compound  space group  theory  remark  energy of mixing ΔE_mix (reference states: PbNbNO2 and BaNbNO2, both in space group I4cm) [meV atom⁻¹]
tetragonal BaPbNb2N2O4  I4mm, #107  DFT-r2SCAN  doubtful: the cell and its end members may not have kept one structure  2.048